Q: What does harmonic transition-state theory on optB88-vdW//rev-vdW-DF2 give for the reaction Ru(CH2CHCHCH2)(CO)3* → Ru(CH2CHCHCH)(CO)3* + H* on Ru(0001) (remark: the same calculation in rev-vdW-DF2 missed its lab check on barriers)?
A: The log10 of the forward rate constant in s⁻¹ (200 °C) is 10.7, the log10 of the forward rate constant in s⁻¹ (300 °C) is 11.1, the log10 of the forward rate constant in s⁻¹ (400 °C) is 11.4, the log10 of the backward rate constant in s⁻¹ (300 °C, per site at unit coverages) is 7.7 and the log10 of the reaction probability per collision from the gas (300 °C) is 0.0.